Computed values

At the r2SCAN + SOC level, MnFe3 (Pm-3n) shows an orbital moment of Mn for a-axis magnetisation of 0.004 μ_B and an orbital moment of Fe for a-axis magnetisation of 0.042 μ_B.